Simulation summary

Q: What does r2SCAN give for Rh₁₂Y₂Sb₇ [P3̄]?
A: The N_4d(EF) of Y in states/(eV·Y atom) is 0.74, the N_4d(EF) of Rh in states/(eV·Rh atom) is 0.89, the N_5s(EF) of Sb in states/(eV·Sb atom) is 0.046 and the N_5p(EF) of Sb in states/(eV·Sb atom) is 0.34.